Calculated properties

bare GaAs(110), Ga atom (in C4H10Ga; bonded to 2 C, and to 2 As of the surface) of reacted GaEt3 (split into C4H10Ga (on As) and C2H5 (on Ga)), coverage 0.74 per nm² by r2SCAN on r2SCAN+rVV10 geometries (remark: other products may be lower) → Bader charge of Ga (ground state) 1.07 e, Bader charge of Ga (with the core hole, counting its charge) 1.12 e, adsorbate's gain of Bader electrons with the core hole (which overstates the charge transfer) 0.59
wurtzite GaN (P63mc), In on Ga's site next to interstitial F, charge -1 by r2SCAN → Bader charge of Ga (one atom 3.2 Å from the defect's centre) 1.69 e, Bader charge of N (mean over 2 atoms 3.5 Å from the defect's centre) -1.62 e, Bader charge of Ga (one atom 3.9 Å from the defect's centre) 1.61 e
β-Ga2O3 (C2/m), S on O's site, charge +4, on the O site with 3 Ga at 1.84 to 1.94 Å by r2SCAN (remark: metastable, as the same atoms form a lower defect) → Bader charge of Ga (one atom 2.9 Å from the defect's centre) 1.95 e, Bader charge of O (one atom 2.9 Å from the defect's centre) -1.26 e, Bader charge of O (one atom 3.0 Å from the defect's centre) -1.29 e, Bader charge of O (one atom 3.1 Å from the defect's centre) -1.29 e, Bader charge of Ga (one atom 3.1 Å from the defect's centre) 1.91 e, Bader charge of O (one atom 3.2 Å from the defect's centre) -1.26 e